{"compound": "GdCu₄In", "space_group": "F-43m", "system": "neutral point defect Cu_In, 24-site supercell", "method": "HSE06", "remark": "doubtful", "highest spin moment of any atom [μ_B]": 6.910}
{"compound": "Cs₂GeF₂Cl₄", "space_group": "I4/mmm", "method": "PET-MAD-S 1.6 (machine-learned potential)", "Voigt–Reuss–Hill shear modulus [GPa]": 6.35, "E_VRH [GPa]": 16.24, "C11 [GPa]": 19.81, "C12 [GPa]": 4.51, "C13 [GPa]": 9.32, "C33 [GPa]": 27.89}
{"compound": "IrCu", "space_group": "C2/m", "method": "HSE06", "calculated VBM–CBM gap [eV]": 0.00}
{"compound": "Zr8C4O3", "space_group": "C2/m", "method": "SG4", "mean density of states in a window of roughly ±0.4 eV centred on E_F [states/eV per atom]": 0.347}
{"compound": "Cd₃ZnSe₄", "space_group": "Pmm2", "system": "point defect Al_Zn, substituted fraction x = 1/4", "method": "r²SCAN", "a [Å]": 4.248, "cell parameter along the b axis [Å]": 8.553, "cell parameter along the c axis [Å]": 6.064, "average bond length at the dopant site (4 nearest neighbors) [Å]": 2.436, "relative variation of the volume per atom [%]": 1.320}
{"compound": "Sc₄Co₂Cu (10-11) surface", "space_group": "R-3m", "system": "11.2 Å thin film", "method": "HISS", "work function φ [eV]": 3.01}
{"compound": "NiAgCu₂ (11-20) surface", "space_group": "R3m", "system": "5.3 Å thin film", "method": "PBEsol", "magnetic moment [μB/atom]": 0.10}
{"compound": "MgYScAl (110) surface", "space_group": "F-43m", "system": "7.5 Å thin film", "method": "PBEsol", "surface energy [J/m^2]": 1.25}